{"formula": "Ir(111)-(2×2)-O (θ = 1/4, fcc sites)", "case": "Ta atom (bonded to 5 Cl, and to O of the surface) of intact adsorbed TaCl5, coverage 0.98 per nm²", "xc": "PBEsol ΔSCF on r2SCAN+rVV10 geometries", "remark": "not checked against measurements; at best metastable, as a reacted form is lower; a bond of the surface opens; less sure for a transition metal in a compound", "tantalum 4f7/2 core-electron binding energy shift (ΔCEBE) from Ta bonded to 5 Cl in gaseous TaCl5, after addition of the work function of the surface without adsorbate [eV]": -3.07}
{"formula": "gas-phase reaction Al(guan)3 → Al(guan)2 + guan", "case": "guan: N,N'-diisopropyl-2-dimethylamidoguanidinato", "xc": "a collision-limit estimate on r2SCAN-D4//PBE0-D3(BJ)", "remark": "not checked against measurements", "log10 k_∞ (s⁻¹), upper bound, 200 °C": -20.3, "log10 k_∞ (s⁻¹), upper bound, 300 °C": -12.8, "log10 k_∞ (s⁻¹), upper bound, 400 °C": -7.6}
{"formula": "single adatom of Cu on Mo(110) with one quarter of its top-layer sites taken by Bi", "xc": "PBEsol", "remark": "not checked against measurements; the added element's arrangement is assumed", "adatom migration barrier for hopping in the most favorable direction [eV]": 0.753, "activation energy for adatom exchange with a surface atom [eV]": 1.300}
{"formula": "HfO⁺ + OH + 2e⁻ channel in electron ionization of gas-phase HfO(OH)", "xc": "r2SCAN-D4//ωB97X-D3(BJ)", "remark": "not checked against measurements", "thermochemical onset at 0 K [eV]": 12.74}
{"formula": "wurtzite AlN with C and O substituting for 2.08% and 2.08% of the anions, respectively", "case": "stress-free, Al48CN46O cell", "xc": "r2SCAN", "low-frequency dielectric constant for E ⊥ c, clamped cell": 7.77, "static relative permittivity ε_r along c at constant strain": 9.63}
{"formula": "a-Si3N4 surface bearing 4.3 NH2 groups and 4.3 NH groups per nm²", "case": "reaction [C5H7O2]* + WCl5 → Cl* + [C5H7O2]WCl4 at a full inhibitor layer of acetylacetone (enol) (bound by Hacac + NH2* → C5H7O2* + NH3; 3.4 per nm²), 1.16 nm² cell, gas at 10 Pa", "xc": "transition-state theory on optB88-vdW//r2SCAN+rVV10", "remark": "not checked against measurements; a higher saddle may lie on the way; from a constrained structure, not a true saddle; its edge-sharing tetrahedra may be unusually reactive; one patch of a glass that a learned potential made; the slab has a lower form; with estimated vibrations", "log₁₀ of the net reaction rate per surface site (s⁻¹) at 250 °C, side reactions ignored": -26.7, "log₁₀ of the net reaction rate per surface site (s⁻¹) at 400 °C, side reactions ignored": -19.7, "log₁₀ of the net reaction rate per surface site (s⁻¹) at 550 °C, side reactions ignored": -16.4}
{"formula": "HfO2:(Y,F) in the polar Pca2₁ phase, 12.5% cation-site Y and 6.25% anion-site F", "case": "stress-free, one quasi-random Hf28Y4O60F4 cell, single domain, axis 1 the long one and 3 along the polarization as counted from fluorite", "xc": "PBEsol", "remark": "not checked against measurements", "33 component of the piezoelectric strain tensor d [pm/V]": -1.8, "31 component of the piezoelectric strain tensor d [pm/V]": -1.6, "32 component of the piezoelectric strain tensor d [pm/V]": -1.8, "15 component of the piezoelectric strain tensor d [pm/V]": -1.6, "24 component of the piezoelectric strain tensor d [pm/V]": 7.7, "effective d33,f of a film clamped by its substrate, along c [pm/V]": -2.94}
{"formula": "the gas-phase dissociative electron attachment e⁻ + Mo(Me-amd) → Mo⁻ + Me-amd", "case": "Me-amd: N,N'-dimethylacetamidinato", "xc": "ωB97M-V//ωB97X-D3(BJ)", "remark": "not checked against measurements", "thermochemical onset at 0 K [eV]": 2.08}
{"formula": "SiO2(101) (α-cristobalite, 4.9 single silanols/nm²)", "case": "band of the Zr-Cl stretch of Cl bonded to Zr (mixed with the skeletal bend at Hf bonded to five O; one mode per cell) at the reacting site after the step Hf-O-H* + ZrCl4 → Hf-O-ZrCl3* + HCl (earlier: HfCl4 binds at O-H and loses Cl as HCl, then H2O replaces the grafted group's Cl with OH, releasing HCl (three times)), 1.6 nm² cell", "xc": "r2SCAN+rVV10", "remark": "such values missed their lab check in r2SCAN+rVV10; the product may have lower forms; less sure, as it couples to atoms that were held", "wave number (harmonic) [cm^-1]": 309}
{"formula": "SiO2 on unstrained Si0.5Ge0.5(001)", "case": "O atom (bonded to 2 Si at 1.62 to 1.64 Å with an angle of 148°; 0.4 Å into the Si0.5Ge0.5 from the interface) in a stack", "xc": "r2SCAN ΔSCF on HSE06 geometries", "remark": "atoms' shifts narrowly missed their lab check; one small model of the interface; the alloy is an ordered stand-in; includes this model's interface dipole", "O 1s binding energy shift relative to the average inside the amorphous SiO2 [eV]": -1.43}
{"formula": "non-crystalline In-Ga oxide of metal composition In:Ga = 3:1", "case": "O atom (bonded to 2 In and 1 Ga; to 3 In and 1 Ga without the defect; 2.83 Å from the defect) at interstitial H (charge -1; as H on metal; nearest metals In at 1.9 Å, In at 2.0 Å, Ga at 2.8 Å, Ga at 3.2 Å and In at 3.4 Å)", "xc": "LAK on r2SCAN geometries", "remark": "such values missed their lab check; a learned potential made the glass; usually not the lowest form at this charge", "nuclear quadrupole coupling constant C_Q of ¹⁷O [MHz]": 5.16}
{"formula": "gaseous SiFBr⁻", "case": "doublet, anion of: bromofluorosilylene", "xc": "ωB97X-D3(BJ)", "Si–F interatomic distance [Å]": 1.675, "Si–Br interatomic distance [Å]": 2.427, "angle Br-Si-F [deg]": 97}
{"formula": "3R-molybdenum disulfide", "sg": "R3m, rhombohedral", "case": "hydrogen at the sulfur position, on the 3a site with 3 Mo neighbours at a mean 2.40 Å", "xc": "DD-RSH-CAM", "remark": "this method missed its lab check on levels", "0–0 transition energy for electron capture starting from charge state 0 [eV]": 0.78, "Franck-Condon shift d_FC for capture of an electron by a center of charge 0 [eV]": 0.09, "average phonon energy ⟨ħω⟩ for electron trapping at a defect of charge 0 [meV]": 42, "lower bound on the HR factor for electron capture at charge 0": 2.1, "classical barrier for electron capture by multiphonon emission at a center of charge 0 [eV]": 1.38, "luminescence band maximum for radiative capture of an electron by the defect with charge 0 [eV]": 0.70}
{"formula": "face-centered cubic lanthanum", "xc": "RPBE + Boltzmann transport with electron-phonon scattering", "remark": "the same calculation in r2SCAN missed its lab check on Hall coefficients for a constant mean free path; the structure isn't fully relaxed; the lattice has imaginary phonons at 295 K in one or more functionals; may not be converged; the mean free path is too short for Boltzmann transport to be reliable", "ordinary Hall coefficient R_0 in the weak-field limit at 295 K (negative for electron-like carriers) [×10⁻¹⁰ m³/C]": 0.009}
{"formula": "gas-phase ion-pair formation e⁻ + Sb(SiMe3) → Sb⁻ + SiMe3⁺ + e⁻", "xc": "CCSD(T)//ωB97X-D3(BJ)", "remark": "not checked against measurements", "thermochemical onset at 0 K [eV]": 7.48}
{"formula": "gas-phase reaction MoHCl3(PMe3)2 → MoCl2(PMe3)2 + HCl", "xc": "transition-state theory on ωB97M(2)//PBE0-D3(BJ)", "remark": "not checked against measurements; the products need a change of spin", "log10[k∞(200 °C)/s⁻¹]": -6.0, "log10[k∞(300 °C)/s⁻¹]": -2.5, "log10[k∞(400 °C)/s⁻¹]": -0.1}